RuPt [P4/nmm], Al substituting for Pt, 1 in 16 by HSE06 → mean density of states in a window of roughly ±0.4 eV centred on EF 0.645 states/eV per atom
Nb5Ir7 [Pmm2], neutral Nb vacancy (site 3 of 3), 24-atom cell by MS0 → mean density of states in a window of roughly ±0.4 eV centred on EF 0.813 states/eV per atom
Ba₃LaMg₄ [P4/mmm, tetragonal] by HSE06 → mean density of states in a window of roughly ±0.4 eV centred on EF 0.797 states/eV per atom
As₄Cu₃MgSr₂ [C222, orthorhombic] by r²SCAN → mean density of states in a window of roughly ±0.4 eV centred on EF 0.142 states/eV per atom
Co₇Ge₆Ti₄ [Im3̄m, cubic], Ge-site Si (SiGe), 1 out of 12 by PBEsol → mean density of states in a window of roughly ±0.4 eV centred on EF 0.755 states/eV per atom
D019 InTi₃ by vdW-DF2 → mean density of states in a window of roughly ±0.4 eV centred on EF 1.301 states/eV per atom
ordered Pt₂Ge₀.₂Si₀.₈ [C2/m, monoclinic], Pt-site Cu (CuPt) (next to 1 Ge, 6 Pt and 3 Si), 10% Cu-doped by PBEsol → mean density of states in a window of roughly ±0.4 eV centred on EF 0.295 states/eV per atom
Ge₃Ti₅ [P3̄1m, trigonal] by LDA → mean density of states in a window of roughly ±0.4 eV centred on EF 0.771 states/eV per atom